Computed values

A2 (bcc) Mo as an ideal crystal, tensile strain along the normal of (332), 0 K, laterally clamped with no shear, minimum cell that admits no slip by r2SCAN → mean lateral stress (at the highest normal stress, tension positive) 30.1 GPa
Σ9 (221)[1-10] symmetric tilt GB in fcc Cu with substitutional Bi, boundary decorated with one Bi atom per 0.39 nm², elongated along its normal at 0 K with the cross-section held fixed, bicrystal cell of 80 sites, smallest width 5.1 Å, interboundary distance 12 Å by r2SCAN (remark: less sure, as a step didn't converge; a rearranged structure's, as it gave way in part first, so it may depend much on the loading steps) → mean lateral stress (at the highest normal stress, tension positive) 5.7 GPa, shear stress on the boundary plane (at the highest normal stress) 0.1 GPa